First-principles data

hexagonal NdPO4 (neodymium phosphate) (No. 180); r²SCAN; max. longitudinal piezo coefficient e 0.00 C m⁻²; maximum longitudinal piezoelectric coefficient d_33* 0.0 pC/N; largest piezoelectric shear constant d 0.7 pC/N; hydrostatic d coefficient magnitude 0.0 pC/N; maximum longitudinal piezoelectric voltage coefficient 0.0 mV m/N; maximum k_t² 0.0 %